PBEsol predicts that LiAlC (space group F-43m) has a highest zone-centre vibration of the computed cell of 686.7 cm⁻¹.

LDA predicts that zinc-blende InP (space group F-43m) has a highest zone-centre vibration of the computed cell of 327.1 cm⁻¹.

PET-MAD-S 1.6 (machine-learned potential) predicts that NaLiIn₂Te₄ (space group I422, No. 97) has a highest zone-centre vibration of the computed cell of 189.6 cm⁻¹.

SevenNet-l3i5 (machine-learned potential) predicts that Hf₄Te₃SO₂₀ (space group Pm, No. 6) has a highest zone-centre vibration of the computed cell of 1049 cm⁻¹ and an energy of mixing from HfSO5 and HfTeO5 in the Pnma structure of 5.075 meV/atom.

r²SCAN predicts that Mg₃ZnSnSiO₈ (space group R3m, No. 160) has a highest zone-centre vibration of the computed cell of 797.8 cm⁻¹ and an energy of mixing from Mg4SnSiO8 and Zn4SnSiO8 in the F-43m structure of -2.575 meV/atom.

PBEsol gives CsTl3Sn2Cl12 (space group P-4m2) a highest zone-centre vibration of the computed cell of 308.3 cm⁻¹ and an energy of mixing from Tl2SnCl6 and Cs2SnCl6 in the Fm-3m structure of 3.303 meV/atom.

MACE-MPA-0 (machine-learned potential) gives Li2InGaO4 (space group P-3m1) a highest zone-centre vibration of the computed cell of 844.9 cm⁻¹.

PBE+D3(BJ) predicts that Sb₄Se₃STe₂ (space group Pm, No. 6) has a highest zone-centre vibration of the computed cell of 225.4 cm⁻¹ and an energy of mixing from Sb2Se2Te and Sb2S2Te in the R-3m structure of 0.016 meV/atom.

PBE gives rock-salt NaF (space group Fm-3m) a highest zone-centre vibration of the computed cell of 274.7 cm⁻¹.

PBE predicts that Cd₄Se₃Te (space group Pmm2, No. 25) has a highest zone-centre vibration of the computed cell of 174.2 cm⁻¹.

PBE+D4 gives Al₃GaP₄ (space group P4̄3m, No. 215) a highest zone-centre vibration of the computed cell of 444.3 cm⁻¹ and an energy of mixing from GaP and AlP in the F-43m structure of 2.724 meV/atom.

PBEsol predicts that Ba3SiO5 (space group I4/mcm) has a highest zone-centre vibration of the computed cell of 882.2 cm⁻¹.

PET-OMAD-S (machine-learned potential) predicts that a sheet of SiSeS has a highest zone-centre vibration of the computed cell of 567.0 cm⁻¹ and an energy of mixing from SiS2 and SiSe2 as such sheets of 3.776 meV/atom.

r²SCAN gives SiC (space group P-6m2) a highest zone-centre vibration of the computed cell of 890.0 cm⁻¹.

PBEsol gives CsRbH₂ (space group P4/mmm, No. 123) a highest zone-centre vibration of the computed cell of 567.6 cm⁻¹ and an energy of mixing from RbH and CsH in the Fm-3m structure of 11.27 meV/atom.

PET-MAD-S 1.6 (machine-learned potential) gives In4AsP3 (space group P-43m) a highest zone-centre vibration of the computed cell of 304.8 cm⁻¹ and an energy of mixing from InP and InAs in the F-43m structure of 2.507 meV/atom.

PBE predicts that Li2TaNbO6 (space group R3) has a highest zone-centre vibration of the computed cell of 870.0 cm⁻¹ and an energy of mixing from LiNbO3 and LiTaO3 in the R3c structure of 2.111 meV/atom.

PBE gives ZnRh2O4 (space group Fd-3m) a highest zone-centre vibration of the computed cell of 575.9 cm⁻¹.

GFN1-xTB (tight binding) predicts that InGa₂Al₃AsP₅ (space group Cm, No. 8) has a highest zone-centre vibration of the computed cell of 384.6 cm⁻¹ and an energy of mixing from InGa2Al3As6 and InGa2Al3P6 in the Cm structure of -14.66 meV/atom.

PBEsol gives SiGe2 (space group C2221) a highest zone-centre vibration of the computed cell of 401.4 cm⁻¹ and an energy of mixing from Ge and Si in the P43212 structure of 22.32 meV/atom.

SevenNet-0 (machine-learned potential) predicts that Na₂LiAg₂F₅ (space group Imm2, No. 44) has a highest zone-centre vibration of the computed cell of 331.1 cm⁻¹.

PET-MAD-S 1.6 (machine-learned potential) gives K₄AgAuSbAs (space group Cm, No. 8) a highest zone-centre vibration of the computed cell of 209.6 cm⁻¹ and an energy of mixing from K4AgAuSb2 and K4AgAuAs2 in the C2/m structure of 2.154 meV/atom.

PBEsol gives Ba2SnPbZr4O12 (space group Amm2) a highest zone-centre vibration of the computed cell of 781.8 cm⁻¹.

PBEsol predicts that ScAlN₂ (space group P4̄m2, No. 115) has a highest zone-centre vibration of the computed cell of 660.8 cm⁻¹ and an energy of mixing from AlN and ScN in the F-43m structure of 100.8 meV/atom.